Computed values

* reaction MoO2(acac)2* → MoO2(acac)* + acac* on Mo(111), acac: acetylacetonate: harmonic transition-state theory on r2SCAN+rVV10//rev-vdW-DF2 (remark: the same calculation in rev-vdW-DF2 missed its lab check on barriers; no saddle, as the path falls straight to the products) log10 of the forward rate coefficient in s⁻¹ at 200 °C 10.3, log10 of the forward rate coefficient in s⁻¹ at 300 °C 10.8, log10 of the forward rate coefficient in s⁻¹ at 400 °C 11.1
* elementary step HF(ads) + O(ads) → OH(ads) + F(ads) on Rh(100): harmonic transition-state theory on optB88-vdW//rev-vdW-DF2 (remark: the same calculation in rev-vdW-DF2 missed its lab check on barriers; a lower minimum lies just before the saddle; the saddle is mainly another motion than the bond's breaking) log10 k_fwd (s⁻¹ per site, unit coverages) at 200 °C 11.4, log10 k_fwd (s⁻¹ per site, unit coverages) at 300 °C 11.3, log10 k_fwd (s⁻¹ per site, unit coverages) at 400 °C 11.2
* reaction cyclo[CCCHCHCHCH]* → CCHCHCHCHC* on Si/Ti-terminated C54-TiSi2(131) (axes a < b < c): harmonic transition-state theory on optB88-vdW//rev-vdW-DF2 (remark: the same calculation in rev-vdW-DF2 missed its lab check on barriers; a much lower path may exist) log10 of the forward rate coefficient in s⁻¹ at 200 °C -2.0, log10 of the forward rate coefficient in s⁻¹ at 300 °C 0.9, log10 of the forward rate coefficient in s⁻¹ at 400 °C 2.9, base-10 logarithm of the reverse reaction rate constant in s⁻¹ at 300 °C 5.0
* CH3OH(ads) → CH3(ads) + OH(ads) on Ru(0001) at a 1,3-cyclohexadiene precoverage of 1.9 nm⁻², 1.59 nm² cell, chd: 1,3-cyclohexadiene: harmonic transition-state theory on rev-vdW-DF2 (remark: this method missed its lab check on clean surfaces' barriers; a structure isn't fully relaxed) log10 of the forward rate coefficient in s⁻¹ at 200 °C -0.7, log10 of the forward rate coefficient in s⁻¹ at 300 °C 1.9, log10 of the forward rate coefficient in s⁻¹ at 400 °C 3.8, log10 of the site-normalized backward rate constant in s⁻¹ at unit coverages, 300 °C -6.3, log10 of the reactive sticking coefficient at 300 °C, neglecting site blocking by the layer -8.7
* surface reaction Hf(NH2)Br4_ads → HfBr4_ads + NH2_ads at the Hf/N-terminated (100) surface of HfN: harmonic transition-state theory on optB88-vdW//rev-vdW-DF2 (remark: the same calculation in rev-vdW-DF2 missed its lab check on barriers) log10 of the forward rate coefficient in s⁻¹ at 200 °C 1.6, log10 of the forward rate coefficient in s⁻¹ at 300 °C 3.5, log10 of the forward rate coefficient in s⁻¹ at 400 °C 4.9, log10 of the site-normalized backward rate constant in s⁻¹ at unit coverages, 300 °C 4.7
* decomposition of CH3OH* into CH2OH* and H* over the Mo/Si-terminated (110) facet of MoSi2 in its tetragonal phase: harmonic transition-state theory on RPBE//rev-vdW-DF2 (remark: the barrier may be too low, as DFT didn't follow the whole path) log10 of the forward rate coefficient in s⁻¹ at 200 °C 0.1, log10 of the forward rate coefficient in s⁻¹ at 300 °C 2.3, log10 of the forward rate coefficient in s⁻¹ at 400 °C 3.8, log10 of the site-normalized backward rate constant in s⁻¹ at unit coverages, 300 °C 7.5, log10 of the reactive sticking probability at 300 °C -12.0
* *CH3N(CH3)CH2CHN(CH3)CH3 decomposition to *CH3N(CH3)CH2CH + *N(CH3)2 over the Ni/Si-terminated (010) facet of NiSi (lattice constants b < a < c): harmonic transition-state theory on rev-vdW-DF2 (remark: this method missed its lab check on barriers) log10 of the forward rate coefficient in s⁻¹ at 200 °C 6.4, log10 of the forward rate coefficient in s⁻¹ at 300 °C 7.7, log10 of the forward rate coefficient in s⁻¹ at 400 °C 8.6, log10 of the site-normalized backward rate constant in s⁻¹ at unit coverages, 300 °C -0.4
* cleavage of adsorbed CH3NC(CH3)(O)NCH3 into a surface-bound N,N'-dimethylacetamidinate ligand and one oxygen adatom on Co(0001), Me-amd: N,N'-dimethylacetamidinate: harmonic transition-state theory on optB88-vdW//rev-vdW-DF2 (remark: the same calculation in rev-vdW-DF2 missed its lab check on barriers) log10 of the forward rate coefficient in s⁻¹ at 200 °C 12.0, log10 of the forward rate coefficient in s⁻¹ at 300 °C 12.3, log10 of the forward rate coefficient in s⁻¹ at 400 °C 12.5, log10 of the site-normalized backward rate constant in s⁻¹ at unit coverages, 300 °C -0.7
* Al(CH3CH(CH2)CH3)Br* -> AlBr* + CH3CH(CH2)CH3* on D023-ZrAl3(110), Al terminated: harmonic transition-state theory on optB88-vdW//rev-vdW-DF2 (remark: the same calculation in rev-vdW-DF2 missed its lab check on barriers) log10 of the forward rate coefficient in s⁻¹ at 200 °C 7.1, log10 of the forward rate coefficient in s⁻¹ at 300 °C 8.0, log10 of the forward rate coefficient in s⁻¹ at 400 °C 8.7, log10 of the site-normalized backward rate constant in s⁻¹ at unit coverages, 300 °C 11.6
* SiHCl3(ads) → SiCl3(ads) + H(ads) on NbSi2(10-12) (Si termination, Cl precoverage 9.1 nm⁻²), supercell area of 1.53 nm²: harmonic transition-state theory on rev-vdW-DF2 (remark: this method missed its lab check on clean surfaces' barriers; the surface itself rearranges; the layer rearranges into a lower form than its reference; an adsorbed state may be short-lived; the layer has a lower arrangement that the search missed; counts from the reactant's rearranged layer; the top may be too high, as its layer is in a higher form than the reactant's; the search may have missed a lower arrangement of the layer; may include a further rebuilding of the surface; may be too fast, as any rise to the separated fragments isn't counted) log10 of the forward rate coefficient in s⁻¹ at 200 °C -5.5, log10 of the forward rate coefficient in s⁻¹ at 300 °C -2.4, log10 of the forward rate coefficient in s⁻¹ at 400 °C -0.2
* the reaction TaI5* → TaI4* + I* on Si-terminated TaSi2(10-12) precovered with 13.8 H per nm², 1.53 nm² cell: harmonic transition-state theory on optB88-vdW//rev-vdW-DF2 (remark: the same calculation in rev-vdW-DF2 missed its lab check on clean surfaces' barriers; the surface itself rearranges; the layer rearranges into a higher form than its reference, and a lower one may exist; may be too fast, as any rise to the separated fragments isn't counted) log10 of the forward rate coefficient in s⁻¹ at 200 °C -1.0, log10 of the forward rate coefficient in s⁻¹ at 300 °C 1.2, log10 of the forward rate coefficient in s⁻¹ at 400 °C 2.8, log10 of the reactive sticking coefficient at 300 °C, neglecting site blocking by the layer -4.3
* reaction Ru(C6H6)(chd)* → Ru(cyclo[CH2CHCHCHCHCH])(C6H6)* + H* on Al-terminated RuAl(100) precovered with 16.1 H per nm², 1.61 nm² cell, chd: 1,3-cyclohexadiene: harmonic transition-state theory on rev-vdW-DF2 (remark: this method missed its lab check on clean surfaces' barriers; DFT didn't follow the whole path; may be too fast, as any rise to the separated fragments isn't counted) log10 of the forward rate coefficient in s⁻¹ at 200 °C -5.9, log10 of the forward rate coefficient in s⁻¹ at 300 °C -2.6, log10 of the forward rate coefficient in s⁻¹ at 400 °C -0.3